According to PBEsol, polar orthorhombic (Pca21) HfO2 with Si on 6.25% of the cation sites and uncompensated vacancies on 1.56% of the O sites (stress-free, one quasi-random Hf30Si2O63 cell, uniform polarization reversal through the tetragonal structure) (remark: the same calculation in r2SCAN+rVV10 missed its lab check; the tetragonal structure is distorted; real films switch at far lower fields) has an intrinsic coercive field for forward switching, from the steepest slope of the energy path of 13.1 MV/cm and an intrinsic coercive field for backward switching, from the steepest slope of the energy path of 13.6 MV/cm.

At the r2SCAN+rVV10 level, polar orthorhombic (Pca21) HfO2 with Si on 6.25% of the cation sites (stress-free, one quasi-random Hf30Si2O64 cell, uniform polarization reversal with oxygen crossing the cation planes, through Pbcm) (remark: this method missed its lab check; real films switch at far lower fields) shows an intrinsic coercive field for forward switching, from the steepest slope of the energy path of 20.3 MV/cm and an intrinsic coercive field for backward switching, from the steepest slope of the energy path of 20.2 MV/cm.

According to PBEsol, polar orthorhombic (Pca21) ZrO₂ ((001)-oriented layer strained biaxially by -1%, whole-crystal polarization flip where former spacer layers turn polar and former polar layers turn into spacers) (remark: the same calculation in r2SCAN+rVV10 missed its lab check; real films switch at far lower fields) has an intrinsic coercive field for forward switching, from the steepest slope of the energy path of 10.6 MV/cm and an intrinsic coercive field for backward switching, from the steepest slope of the energy path of 10.6 MV/cm.

At the PBEsol level, wurtzite AlN doped with 8.33% B on the cation sites (ε = -3% (biaxial), (0001) film, Al₄₄B₄N₄₈ SQS supercell, collective wurtzite-to-wurtzite inversion via the layered-hexagonal geometry) (remark: the same calculation in r2SCAN+rVV10 missed its lab check; real films switch at far lower fields) shows an intrinsic coercive field for forward switching, from the steepest slope of the energy path of 49.7 MV/cm and an intrinsic coercive field for backward switching, from the steepest slope of the energy path of 50.6 MV/cm.

According to LDA, the polar Pca2₁ phase of ZrO₂ with 6.25 cat.% Ga and F on 3.12% of anion sites (stress-free, single Zr₃₀Ga₂O₆₂F₂ special quasirandom structure, collective polarization reversal through the nonpolar tetragonal intermediate) (remark: the same calculation in r2SCAN+rVV10 missed its lab check; real films switch at far lower fields) has an intrinsic coercive field for forward switching, from the steepest slope of the energy path of 9.2 MV/cm and an intrinsic coercive field for backward switching, from the steepest slope of the energy path of 6.8 MV/cm.

According to r2SCAN+rVV10, the polar Pca2₁ phase of ZrO₂ with 12.5 cat.% Ta and N on 6.25% of anion sites (stress-free, one Zr₂₈Ta₄O₆₀N₄ SQS, homogeneous ferroelectric reversal, oxygen shifting across the cation planes via the Pbcm phase) (remark: this method missed its lab check; real films switch at far lower fields) has an intrinsic coercive field for forward switching, from the steepest slope of the energy path of 14.0 MV/cm and an intrinsic coercive field for backward switching, from the steepest slope of the energy path of 13.1 MV/cm.

According to r2SCAN+rVV10, polar orthorhombic (Pca21) Hf0.5Zr0.5O2 with Gd on 6.25% of the cation sites and compensating vacancies on 1.56% of the O sites ((111) film at +1% biaxial strain, one quasi-random Hf15Zr15Gd2O63 cell, uniform polarization reversal with oxygen crossing the cation planes, through Pbcm) (remark: this method missed its lab check; real films switch at far lower fields) has an intrinsic coercive field for forward switching, from the steepest slope of the energy path of 18.0 MV/cm and an intrinsic coercive field for backward switching, from the steepest slope of the energy path of 16.8 MV/cm.

According to r2SCAN+rVV10, orthorhombic Pca2_1 HfO₂ with Al and Y on 6.25% and 6.25% of the cation sites and compensating V_O on 3.12% of the O sites (stress-free, one Hf₂₈Al₂Y₂O₆₂ SQS, homogeneous ferroelectric reversal, oxygen shifting across the cation planes via the Pbcm phase) (remark: this method missed its lab check; the polar phase is strongly distorted; real films switch at far lower fields) has an intrinsic coercive field for forward switching, from the steepest slope of the energy path of 16.0 MV/cm and an intrinsic coercive field for backward switching, from the steepest slope of the energy path of 13.9 MV/cm.

According to r²SCAN, polar orthorhombic (Pca21) Hf0.5Zr0.5O2 with Bi on 12.5% of the cation sites and compensating vacancies on 3.12% of the O sites (stress-free, one quasi-random Hf14Zr14Bi4O62 cell, uniform polarization reversal with the polar and spacer layers swapping roles) (remark: the same calculation in r2SCAN+rVV10 missed its lab check; real films switch at far lower fields) has an intrinsic coercive field for forward switching, from the steepest slope of the energy path of 10.9 MV/cm and an intrinsic coercive field for backward switching, from the steepest slope of the energy path of 2.4 MV/cm.

According to LDA, wurtzite-structure ZnO containing 8.33 at.% lithium and 8.33 at.% indium relative to total cations (fully relaxed, one Zn₄₀Li₄In₄O₄₈ SQS, uniform switching through the layered hexagonal (P6_3/mmc) structure) (remark: the same calculation in r2SCAN+rVV10 missed its lab check; real films switch at far lower fields) has an intrinsic coercive field for forward switching, from the steepest slope of the energy path of 13.2 MV/cm and an intrinsic coercive field for backward switching, from the steepest slope of the energy path of 12.0 MV/cm.

At the PBEsol level, polar Pca2₁ Hf₀.₅Zr₀.₅O₂ containing Ca on 3.12% of cation sites together with compensating O-site vacancies on 1.56% of O sites (biaxially strained (-3%) (111) film, single Zr₁₆Hf₁₅CaO₆₃ SQS, coherent polarization reversal through the tetragonal structure) (remark: the same calculation in r2SCAN+rVV10 missed its lab check; real films switch at far lower fields) shows an intrinsic coercive field for forward switching, from the steepest slope of the energy path of 10.4 MV/cm and an intrinsic coercive field for backward switching, from the steepest slope of the energy path of 8.3 MV/cm.

According to r2SCAN+rVV10, polar Pca2₁ HfO₂ containing Ca on 6.25% of cation sites together with compensating O-site vacancies on 3.12% of O sites (stress-free, one Hf₃₀Ca₂O₆₂ SQS, homogeneous ferroelectric reversal, oxygen shifting across the cation planes via the Pbcm phase) (remark: this method missed its lab check; real films switch at far lower fields) has an intrinsic coercive field for forward switching, from the steepest slope of the energy path of 19.2 MV/cm and an intrinsic coercive field for backward switching, from the steepest slope of the energy path of 19.2 MV/cm.

According to r²SCAN, polar Pca2₁ ZrO₂ containing Sr on 6.25% of cation sites together with compensating O-site vacancies on 3.12% of O sites (stress-free, one Zr₃₀Sr₂O₆₂ SQS, homogeneous ferroelectric reversal, oxygen shifting across the cation planes via the Pbcm phase) (remark: the same calculation in r2SCAN+rVV10 missed its lab check; real films switch at far lower fields) has an intrinsic coercive field for forward switching, from the steepest slope of the energy path of 15.7 MV/cm and an intrinsic coercive field for backward switching, from the steepest slope of the energy path of 15.7 MV/cm.

At the LDA level, polar Pca2₁ ZrO₂ containing Gd on 6.25% of cation sites together with compensating O-site vacancies on 1.56% of O sites (stress-free, single Zr₃₀Gd₂O₆₃ special quasirandom structure, collective polarization reversal through the nonpolar tetragonal intermediate) (remark: the same calculation in r2SCAN+rVV10 missed its lab check; real films switch at far lower fields) shows an intrinsic coercive field for forward switching, from the steepest slope of the energy path of 10.2 MV/cm and an intrinsic coercive field for backward switching, from the steepest slope of the energy path of 8.7 MV/cm.

At the r²SCAN level, polar orthorhombic (Pca21) Hf0.5Zr0.5O2 with Gd on 12.5% of the cation sites and Nb on 12.5% of the cation sites (stress-free, one quasi-random Hf12Zr12Gd4Nb4O64 cell, uniform polarization reversal with the polar and spacer layers swapping roles) (remark: the same calculation in r2SCAN+rVV10 missed its lab check; real films switch at far lower fields) shows an intrinsic coercive field for forward switching, from the steepest slope of the energy path of 5.6 MV/cm and an intrinsic coercive field for backward switching, from the steepest slope of the energy path of 9.5 MV/cm.

According to r2SCAN+rVV10, wurtzite ZnO with Mg on 33.3% of the cation sites ((0001) film at +1% biaxial strain, one quasi-random Zn32Mg16O48 cell, uniform polarization reversal through the layered hexagonal structure) (remark: this method missed its lab check; real films switch at far lower fields) has an intrinsic coercive field for forward switching, from the steepest slope of the energy path of 18.7 MV/cm and an intrinsic coercive field for backward switching, from the steepest slope of the energy path of 18.8 MV/cm.

According to LDA, wurtzite Al₀.₈₃Sc₀.₁₇N doped with 4.17% Lu on the cation sites (fully relaxed, one Al₃₈Sc₈Lu₂N₄₈ SQS, uniform switching through the layered hexagonal (P6_3/mmc) structure) (remark: the same calculation in r2SCAN+rVV10 missed its lab check; real films switch at far lower fields) has an intrinsic coercive field for forward switching, from the steepest slope of the energy path of 16.6 MV/cm and an intrinsic coercive field for backward switching, from the steepest slope of the energy path of 16.5 MV/cm.

At the LDA level, Hf₀.₅Zr₀.₅O₂:Ge (Pca2₁, Ge on 18.8% of cation sites) (stress-free, one Hf₁₃Zr₁₃Ge₆O₆₄ SQS, homogeneous ferroelectric reversal, oxygen shifting across the cation planes via the Pbcm phase) (remark: the same calculation in r2SCAN+rVV10 missed its lab check; the polar phase is strongly distorted; real films switch at far lower fields) shows an intrinsic coercive field for forward switching, from the steepest slope of the energy path of 20.8 MV/cm and an intrinsic coercive field for backward switching, from the steepest slope of the energy path of 18.1 MV/cm.

According to r²SCAN, polar orthorhombic Hf₀.₅Zr₀.₅O₂ with both Sn substitution (6.25% of cation sites) and uncompensated O-site vacancies (3.12% of O sites) (stress-free, one SQS (Hf₁₅Zr₁₅Sn₂O₆₂), homogeneous switching, polar layers become spacers and spacers become polar) (remark: the same calculation in r2SCAN+rVV10 missed its lab check; real films switch at far lower fields) has an intrinsic coercive field for forward switching, from the steepest slope of the energy path of 11.6 MV/cm and an intrinsic coercive field for backward switching, from the steepest slope of the energy path of 6.0 MV/cm.

According to PBEsol, wurtzite Al₀.₇₅Sc₀.₂₅N doped with 8.33% La on the cation sites (ε = +1% (biaxial), (0001) film, Al₃₂Sc₁₂La₄N₄₈ SQS supercell, collective wurtzite-to-wurtzite inversion via the layered-hexagonal geometry) (remark: the same calculation in r2SCAN+rVV10 missed its lab check; real films switch at far lower fields) has an intrinsic coercive field for forward switching, from the steepest slope of the energy path of 21.6 MV/cm and an intrinsic coercive field for backward switching, from the steepest slope of the energy path of 20.7 MV/cm.

At the PBEsol level, wurtzite GaN with In on 33.3% of the cation sites ((0001) film at 0% biaxial strain, one quasi-random Ga32In16N48 cell, uniform polarization reversal through the layered hexagonal structure) (remark: the same calculation in r2SCAN+rVV10 missed its lab check; real films switch at far lower fields) shows an intrinsic coercive field for forward switching, from the steepest slope of the energy path of 39.2 MV/cm and an intrinsic coercive field for backward switching, from the steepest slope of the energy path of 39.9 MV/cm.

According to PBEsol, wurtzite Al0.67Sc0.33N with Be on 12.5% of the cation sites and compensating vacancies on 4.17% of the N sites (stress-free, one quasi-random Al26Sc16Be6N46 cell, uniform polarization reversal through the layered hexagonal structure) (remark: the same calculation in r2SCAN+rVV10 missed its lab check; real films switch at far lower fields) has an intrinsic coercive field for forward switching, from the steepest slope of the energy path of 9.8 MV/cm and an intrinsic coercive field for backward switching, from the steepest slope of the energy path of 9.4 MV/cm.

According to PBEsol, ZrO₂:Si (Pca2₁, Si on 6.25% of cation sites) (stress-free, one SQS (Zr₃₀Si₂O₆₄), homogeneous switching, polar layers become spacers and spacers become polar) (remark: the same calculation in r2SCAN+rVV10 missed its lab check; real films switch at far lower fields) has an intrinsic coercive field for forward switching, from the steepest slope of the energy path of 18.5 MV/cm and an intrinsic coercive field for backward switching, from the steepest slope of the energy path of 7.0 MV/cm.

According to r²SCAN, polar Pca2₁ ZrO₂ containing Ca on 3.12% of cation sites together with compensating O-site vacancies on 1.56% of O sites (0% biaxially strained (001) film, disorder represented by a single Zr₃₁CaO₆₃ SQS, concerted polarization flip via Pbcm as the oxygens pass between cations from one side of their plane to the other) (remark: the same calculation in r2SCAN+rVV10 missed its lab check; real films switch at far lower fields) has an intrinsic coercive field for forward switching, from the steepest slope of the energy path of 15.7 MV/cm and an intrinsic coercive field for backward switching, from the steepest slope of the energy path of 15.6 MV/cm.

At the PBEsol level, polar orthorhombic (Pca21) HfO2 with Ti on 6.25% of the cation sites ((001) film at -2% biaxial strain, one quasi-random Hf30Ti2O64 cell, uniform polarization reversal with oxygen crossing the cation planes, through Pbcm) (remark: the same calculation in r2SCAN+rVV10 missed its lab check; real films switch at far lower fields) shows an intrinsic coercive field for forward switching, from the steepest slope of the energy path of 19.7 MV/cm and an intrinsic coercive field for backward switching, from the steepest slope of the energy path of 19.4 MV/cm.

According to PBEsol, polar Pca2₁ HfO₂ containing Mn on 9.38% of cation sites together with compensating O-site vacancies on 4.69% of O sites (stress-free, one SQS (Hf₂₉Mn₃O₆₁), homogeneous switching, polar layers become spacers and spacers become polar) (remark: the same calculation in r2SCAN+rVV10 missed its lab check; the polar phase is strongly distorted; real films switch at far lower fields) has an intrinsic coercive field for forward switching, from the steepest slope of the energy path of 8.5 MV/cm and an intrinsic coercive field for backward switching, from the steepest slope of the energy path of 3.5 MV/cm.

According to r²SCAN, wurtzite Al0.83Sc0.17N with Gd on 16.7% of the cation sites (stress-free, one quasi-random Al32Sc8Gd8N48 cell, uniform polarization reversal through the layered hexagonal structure) (remark: the same calculation in r2SCAN+rVV10 missed its lab check; real films switch at far lower fields) has an intrinsic coercive field for forward switching, from the steepest slope of the energy path of 21.3 MV/cm and an intrinsic coercive field for backward switching, from the steepest slope of the energy path of 24.1 MV/cm.

At the r2SCAN+rVV10 level, polar orthorhombic (Pca21) Hf₀.₅Zr₀.₅O₂ with N on 3.12% of the anion sites and compensating vacancies on 1.56% of the O sites (stress-free, one Hf₁₆Zr₁₆O₆₁N₂ SQS, homogeneous ferroelectric reversal, oxygen shifting across the cation planes via the Pbcm phase) (remark: this method missed its lab check; real films switch at far lower fields) shows an intrinsic coercive field for forward switching, from the steepest slope of the energy path of 17.8 MV/cm and an intrinsic coercive field for backward switching, from the steepest slope of the energy path of 17.1 MV/cm.

At the r²SCAN level, wurtzite Al₀.₆₇Sc₀.₃₃N doped with 16.7% Ga on the cation sites (ε = -2% (biaxial), (0001) film, Al₂₄Sc₁₆Ga₈N₄₈ SQS supercell, collective wurtzite-to-wurtzite inversion via the layered-hexagonal geometry) (remark: the same calculation in r2SCAN+rVV10 missed its lab check; real films switch at far lower fields) shows an intrinsic coercive field for forward switching, from the steepest slope of the energy path of 32.5 MV/cm and an intrinsic coercive field for backward switching, from the steepest slope of the energy path of 32.7 MV/cm.

According to PBEsol, the polar Pca2₁ phase of Hf₀.₅Zr₀.₅O₂ with 6.25 cat.% Ta and N on 3.12% of anion sites (stress-free, one Hf₁₅Zr₁₅Ta₂O₆₂N₂ SQS, homogeneous ferroelectric reversal, oxygen shifting across the cation planes via the Pbcm phase) (remark: the same calculation in r2SCAN+rVV10 missed its lab check; real films switch at far lower fields) has an intrinsic coercive field for forward switching, from the steepest slope of the energy path of 16.7 MV/cm and an intrinsic coercive field for backward switching, from the steepest slope of the energy path of 16.8 MV/cm.

At the PBEsol level, polar orthorhombic (Pca21) ZrO2 with Ba on 3.12% of the cation sites and compensating vacancies on 1.56% of the O sites ((001) film at 0% biaxial strain, one quasi-random Zr31BaO63 cell, uniform polarization reversal with oxygen crossing the cation planes, through Pbcm) (remark: the same calculation in r2SCAN+rVV10 missed its lab check; real films switch at far lower fields) shows an intrinsic coercive field for forward switching, from the steepest slope of the energy path of 16.0 MV/cm and an intrinsic coercive field for backward switching, from the steepest slope of the energy path of 15.1 MV/cm.

At the LDA level, polar o-Hf₀.₅Zr₀.₅O₂ co-doped on the cation sublattice with Ga (12.5%) and Nb (12.5%) (stress-free, single Hf₁₂Zr₁₂Ga₄Nb₄O₆₄ special quasirandom structure, collective polarization reversal through the nonpolar tetragonal intermediate) (remark: the same calculation in r2SCAN+rVV10 missed its lab check; the tetragonal structure is distorted; real films switch at far lower fields) shows an intrinsic coercive field for forward switching, from the steepest slope of the energy path of 6.8 MV/cm and an intrinsic coercive field for backward switching, from the steepest slope of the energy path of 10.2 MV/cm.